DFT-r2SCAN run on intermetallic Sr5La2Pd17 (P-3m1), neutral vacant Pd site, Pd-rich growth conditions finished: formation energy = 0.88 eV
r²SCAN+U run on orthorhombic yttrium tungstate finished: calculated energy gap = 5.16 eV